Formula, Space group, System, Method, Strain energy Es [meV/atom], ⟨σ∥⟩ (tension positive) [GPa]
Cd3Zn3S4Se2, #156, "biaxial ε∥ = -1%, (0001) plane", Stillinger-Weber (force field), 2.028, -1.413
anduoite (RuAs2), -, "+3% biaxial strain parallel to (001), zero out-of-plane strain", SevenNet-l3i5+D3(BJ) (machine-learned potential), 39.91, 11.79